Ag3PSe4 in Pmn2_1, Te on the Ag site (site 1 of 2), 1 in every 12 substituted; MS-PBEl (remark: doubtful: it includes the strain energy of another functional's geometry); substitution energy: 0.82 eV
Sr3MgV2O9 in P-3m1, Mo on the vanadium site, 1 in every 6 substituted; HSE06 hybrid DFT (remark: doubtful: it includes the strain energy of another functional's geometry); substitution energy: 1.29 eV
Ru2PtCuAl2 in P4/mmm, Zn on the Pt site, 1 in every 4 substituted; MACE-MPA-0 (machine-learned potential); substitution energy: 1.37 eV
MoO2Cl2 (molybdenum(VI) dichloride dioxide), H on the O site (site 2 of 2) in a sheet, 1 in every 8 substituted; HSE06 hybrid DFT; substitution energy: 3.04 eV
AgCoF4 in P2/m, Ni on the Co site, 1 in every 4 substituted; r2SCAN meta-GGA (remark: doubtful: it includes the strain energy of another functional's geometry); substitution energy: 0.70 eV
ferroelectric lithium niobate, H on the Li site, 1 in every 14 substituted; DFT (PBEsol) (remark: doubtful: the cell isn't fully relaxed); substitution energy: 2.25 eV
Cs2In2As2O in C2/m, Se on the As site, 1 in every 8 substituted; r2SCAN meta-GGA (remark: doubtful: the k-mesh, or the interpolation on it, may be too coarse); substitution energy: -0.37 eV
ScSbO4 in C2/c, Se on the O site (next to 2 Sb and 1 Sc), 1 in every 16 substituted; HSE06 hybrid DFT; substitution energy: 4.75 eV